When the (103) surface of SrCu2Ge2 (I4/mmm) is calculated with RPBE, the DFT (RPBE) adsorption energy for H* is 0.02 eV, the RPBE-calculated adsorption energy E_ads for CH3 is 0.81 eV and the DFT-RPBE adsorption energy of atomic hydrogen minus that of CH3 is -0.79 eV.
We ran RPBE on the (110) surface of Heusler Cu2InTi (Fm-3m, cubic) (slab: large) and found that its DFT (RPBE) adsorption energy for H* is -0.49 eV, its RPBE-calculated adsorption energy E_ads for OH is -1.178 eV and its DFT-RPBE adsorption energy of atomic hydrogen minus that of OH is 0.69 eV.
We ran RPBE on the (114) surface of tetragonal As2Pt4SiSr2 (I-4m2, tetragonal) (slab: large) and found that its DFT (RPBE) adsorption energy for H* is -0.19 eV, its RPBE-calculated adsorption energy E_ads for CO is -1.014 eV and its DFT-RPBE adsorption energy of atomic hydrogen minus that of CO is 0.83 eV.
We ran RPBE on the (100) surface of Fe7Ga (I4/mmm) (slab: large) and found that its DFT (RPBE) adsorption energy for H* is -0.63 eV, its RPBE-calculated adsorption energy E_ads for CH3 is 0.51 eV and its DFT-RPBE adsorption energy of atomic hydrogen minus that of CH3 is -1.15 eV.
When the (112) surface of tetragonal CdCu2SnTe4 (I-4, tetragonal) is calculated with RPBE, the DFT (RPBE) adsorption energy for H* is -0.23 eV, the RPBE-calculated adsorption energy E_ads for OOH is 3.853 eV and the DFT-RPBE adsorption energy of atomic hydrogen minus that of OOH is -4.08 eV.
When the (010) surface of orthorhombic IrZr (Cmcm, orthorhombic) is calculated with RPBE, the DFT (RPBE) adsorption energy for H* is -0.69 eV, the RPBE-calculated adsorption energy E_ads for CO is -1.446 eV and the DFT-RPBE adsorption energy of atomic hydrogen minus that of CO is 0.76 eV.
When the (100) surface of orthorhombic AgSbSe (Pnma, orthorhombic) is calculated with RPBE (remark: relaxed again to a volume 11% larger than its try's), the DFT (RPBE) adsorption energy for H* is 1.01 eV.
When the (10-10) surface of hexagonal AsSc4Te3 (P6_3/mmc, hexagonal) is calculated with RPBE, the DFT (RPBE) adsorption energy for H* is -0.59 eV, the DFT (RPBE) adsorption energy for N* is -1.22 eV and the ΔE_H* − ΔE_N* (RPBE) is 0.64 eV.
When the (001) surface of monoclinic B4Gd2Hf (C2/m, monoclinic) is calculated with RPBE, the DFT (RPBE) adsorption energy for H* is -0.63 eV, the RPBE-calculated adsorption energy E_ads for NH2 is -0.97 eV and the DFT-RPBE adsorption energy of atomic hydrogen minus that of NH2 is 0.35 eV.
We ran RPBE on the (010) surface of orthorhombic As3Nb4 (Cmcm, orthorhombic) and found that its DFT (RPBE) adsorption energy for H* is -0.33 eV.
We ran RPBE on the (110) surface of cubic tungsten (W) (Im-3m, cubic) and found that its DFT (RPBE) adsorption energy for H* is -0.61 eV, its RPBE-calculated adsorption energy E_ads for OH is -0.794 eV and its DFT-RPBE adsorption energy of atomic hydrogen minus that of OH is 0.19 eV.
We ran RPBE on the (01-11) surface of trigonal CdIn2Pd2 (P-3m1, trigonal) and found that its DFT (RPBE) adsorption energy for H* is 0.00 eV.
When the (100) surface of orthorhombic O4RuTa (Cmmm, orthorhombic) (slab: large) is calculated with RPBE, the DFT (RPBE) adsorption energy for H* is -0.524 eV.
When TiWB (Cmcm) is calculated with RPBE, the DFT (RPBE) adsorption energy for H* is -0.79 eV.
We ran RPBE on the (10-11) surface of GdCo3B2 (P6/mmm) and found that its DFT (RPBE) adsorption energy for H* is -0.885 eV, its RPBE-calculated adsorption energy E_ads for CO is -2.08 eV and its DFT-RPBE adsorption energy of atomic hydrogen minus that of CO is 1.19 eV.
We ran RPBE on the (111) surface of orthorhombic BMoTi (Cmcm, orthorhombic) (slab: large) and found that its DFT (RPBE) adsorption energy for H* is -0.87 eV.